PBE predicts that Mn6RuPtN2 in P4/mmm (-1% biaxial strain in the (110) plane) (remark: doubtful) has a perpendicular strain ε⊥ along the (110) normal of 0.903 %.
PBE gives Sr₂InSbN₄ in C2/m a volume per atom of 14.9 Å³ per atom.